Calculated properties

According to r²SCAN, Ru at the Σ7 (321)[-111] symmetric tilt grain boundary in bcc Mo (substituting on the most open Mo site, one solute atom per 0.93 nm²) (remark: this method missed its lab check) has a segregation energy from a substitutional site in bulk Mo (negative if bound) of -0.23 eV.